Calculated properties

Task: estimate the HSE06 ΔSCF on r2SCAN+rVV10 geometries result for a C atom (in C2H7GaN; bonded to 2 H, C and Ga) of the adsorbed product of the step O-GaEt2* + NH3 → O-GaEt(NH2)* + C2H6 (earlier: GaEt3 binds at O-H and loses Et as C2H6) on OH-terminated α-cristobalite SiO₂(101) bearing 4.9 single Si–OH groups per square nanometer (coverage 0.61 per nm²) (remark: its lab check passed, but had no case like this; the product may have lower forms).
Answer: core-level C 1s binding energy (from the vacuum level of the adsorbate-free surface, calibrated to one measured line) 289.98 eV

Task: estimate the PBEsol ΔSCF on r2SCAN+rVV10 geometries result for a C atom (in C2H6Al; bonded to 3 H and Al, and to Ga of the surface) of reacted AlMe3 (split into C2H6Al (on Ga and O) and CH3 (on Ga)) on bare β-Ga2O3(010) (coverage 0.73 per nm²) (remark: its lab check passed, but had no case like this; the surface is metastable, as it has a lower form; other products may be lower).
Answer: core-level C 1s binding energy (from the vacuum level of the adsorbate-free surface, calibrated to one measured line) 290.69 eV